RPBE + a Boltzmann size-effect model predicts that Ni2ZnGe [No. 225] (single-crystalline, specularity parameter p = 0, average over crystal orientations) (remark: not checked against measurements; its bulk resistivity comes from a calculation that missed its lab check) has a thin-film resistivity at 295 K and 5 nm thickness of 39.0 μΩ-cm, a thin-film resistivity at 295 K and 10 nm thickness of 34.9 μΩ-cm, a thin-film resistivity at 295 K and 20 nm thickness of 32.9 μΩ-cm and a thin-film resistivity at 295 K and 50 nm thickness of 31.8 μΩ-cm.

RPBE + a Boltzmann size-effect model predicts that ditantalum nitride [No. 164] (single-crystalline, specularity parameter p = 0, average over crystal orientations) (remark: not checked against measurements; its bulk resistivity comes from a calculation that missed its lab check) has a thin-film resistivity at 295 K and 5 nm thickness of 28.5 μΩ-cm, a thin-film resistivity at 295 K and 10 nm thickness of 23.2 μΩ-cm, a thin-film resistivity at 295 K and 20 nm thickness of 20.5 μΩ-cm and a thin-film resistivity at 295 K and 50 nm thickness of 19.0 μΩ-cm.